Sb₂Te₃, freestanding sheet; r2SCAN+D4; electron effective mass 0.11 m₀
K₂PtCl₄ [P4/mmm]; optB88-vdW (remark: doubtful); electron effective mass 1.14 m₀
Mg4SeTe3 [P3m1]; WC; electron effective mass 0.19 m₀
HfTiO₄ [Pmn2₁]; PBEsol; electron effective mass 1.01 m₀
Sc₂Ge₂Te₅ [P-3m1]; LDA; electron effective mass 0.44 m₀
LiBO₂ [P2₁/c], uniaxially strained by -2.25% along [001]; revPBE+D3 (remark: doubtful); electron effective mass 2.10 m₀
Li6MoO6 [R-3]; PBEsol (remark: doubtful); electron effective mass 1.26 m₀
MgAl₂ZrO₆ [R32]; r2SCAN; electron effective mass 0.76 m₀
NaBiF₄ [R-3m]; PBE+D3 (remark: doubtful); electron effective mass 1.26 m₀
GaAlAsP [Cm], uniaxial strain ∥ [100]: +3%, transverse dimensions constant; LDA (remark: doubtful: the result may owe much to the strain of another method's geometry); electron effective mass 0.11 m₀
Mg₂Ge₃O₈ [P6₃mc]; r2SCAN+rVV10; electron effective mass 0.32 m₀
BaLiTeF [P4/nmm]; PBE; electron effective mass 0.50 m₀